zinc-blende BN, Mg–C complex (MgB–CN), charge -1, spin 1/2, about C3v symmetry, nucleus: B with 4 N at 1.54 to 1.57 Å, 3.73 Å from the atom with the most spin, mean of 3 alike | r2SCAN on HSE06 geometries (remark: in a test radical the isotropic part was over 25% off the all-electron value) | isotropic ¹¹B hyperfine coupling a 7.21 MHz | axial ¹¹B hyperfine coupling b (A∥ = a + 2b) 1.46 MHz